| compound | system | functional | remark | result |
|---|---|---|---|---|
| pristine Si0.5Ge0.5(100) with buckled dimers in a p(2×2) arrangement | C atom (bonded to 2 C and N) of intact adsorbed aniline, adsorption density 0.82 nm⁻² | r2SCAN ΔSCF on r2SCAN+rVV10 geometries | not checked against measurements; one random arrangement of the alloy; less sure, as electrons probably drifted into a level that the hole pulls down | C 1s BE shift from C bonded to N and 2 C in aniline vapor 0.00 eV; final-state (screening) part of the C 1s shift (relative to C bonded to N and 2 C in gaseous aniline) -1.73 eV |
| clean monoclinic HfO2(001) surface | C atom (bonded to O and Co, and to O of the surface; one of 2 alike) of intact adsorbed CoCp(CO)2, adsorption density 0.95 nm⁻² | r2SCAN ΔSCF on r2SCAN+rVV10 geometries | not checked against measurements; the surface is metastable, as it has a lower form; a bond of the surface opens; less sure, as electrons probably drifted into a level that the hole pulls down | core-level C 1s binding-energy shift (relative to C bonded to O and Co in gaseous CoCp(CO)2) -0.14 eV; final-state (screening) part of the C 1s shift (relative to C bonded to O and Co in gaseous CoCp(CO)2) -1.76 eV |
| (101) surface of α-cristobalite SiO2 with a single-silanol density of 4.9 nm⁻² | C atom (bonded to 3 H and Ga; one of 2 alike) of intact adsorbed GaMe2(OiPr), adsorption density 0.61 nm⁻² | HSE06 ΔSCF on r2SCAN+rVV10 geometries | not checked against measurements | core-level C 1s binding-energy shift (relative to C bonded to 3 H and Ga in gaseous GaMe2(OiPr), a mean over 2 such atoms) -0.64 eV |
| amorphous Al2O3 surface at a coverage of 7.2 OH per nm² | C atom (bonded to O and 2 C; one of 2 alike) of intact adsorbed 2,2,6,6-tetramethyl-3,5-heptanedione (enol), adsorption density 0.45 nm⁻² | r2SCAN ΔSCF on r2SCAN+rVV10 geometries | not checked against measurements; one small patch, and a learned potential made the glass; the surface is metastable, as it has a lower form; less sure, as electrons probably drifted into a level that the hole pulls down | core-level C 1s binding-energy shift (relative to C bonded to O and 2 C in gaseous Hthd, a mean over 2 such atoms) 0.38 eV; final-state (screening) part of the C 1s shift (relative to C bonded to O and 2 C in gaseous Hthd, a mean over 2 such atoms) -0.89 eV |
| TiN(111) with a complete O monolayer at the would-be N positions and 1/3 ML of H bound to O | C atom (in C8H27HfN4; bonded to 3 H and N; one of 8 alike) of reacted Hf(NMe2)4 (turned into C8H27HfN4 (with H3 from the slab, on O)), adsorption density 0.62 nm⁻² | RPBE ΔSCF on r2SCAN+rVV10 geometries | not checked against measurements; an idealized termination; other products may be lower; the hole is probably overscreened in this small cell | core-level C 1s binding-energy shift (relative to C bonded to 3 H and N in gaseous Hf(NMe2)4, a mean over 8 such atoms, after adding the adsorbate-free surface's work function) -0.29 eV |
| clean RuAl(110) | C atom (bonded to 3 F and C; one of 2 alike) of intact adsorbed hexafluoroacetylacetone (enol), adsorption density 1.00 nm⁻² | r2SCAN ΔSCF on r2SCAN+rVV10 geometries | not checked against measurements | core-level C 1s binding-energy shift (relative to C bonded to 3 F and C in gaseous Hhfac, a mean over 2 such atoms, after adding the adsorbate-free surface's work function) -2.65 eV; initial-state part of the C 1s shift (relative to C bonded to 3 F and C in gaseous Hhfac, a mean over 2 such atoms, after adding the adsorbate-free surface's work function) -0.42 eV; final-state (screening) part of the C 1s shift (relative to C bonded to 3 F and C in gaseous Hhfac, a mean over 2 such atoms, after adding the adsorbate-free surface's work function) -2.23 eV |
| hydroxylated monoclinic ZrO2(-111), with 2.3 terminal OH, 2.3 bridging OH and 2.3 H2O per nm² | C atom (in C2H5Zn; bonded to 2 H, C and Zn) of the adsorbed product of the step O-H* + ZnEt2 → O-ZnEt* + C2H6, coverage 0.75 per nm² | r2SCAN ΔSCF on r2SCAN+rVV10 geometries | not checked against measurements; the product may have lower forms | ΔBE(C 1s) relative to C bonded to 2 H, C and Zn in gaseous ZnEt2 -0.98 eV; initial-state contribution to the C 1s core-level shift relative to C bonded to 2 H, C and Zn in gas-phase ZnEt2 0.14 eV; final-state (screening) part of the C 1s shift (relative to C bonded to 2 H, C and Zn in gaseous ZnEt2) -1.12 eV |
| pristine Co(0001) | C atom (bonded to 3 H and N; one of 3 alike) of intact adsorbed NMe3, adsorption density 1.19 nm⁻² | RPBE ΔSCF on r2SCAN+rVV10 geometries | not checked against measurements | core-level C 1s binding-energy shift (relative to C bonded to 3 H and N in gaseous NMe3, after adding the adsorbate-free surface's work function) -0.82 eV |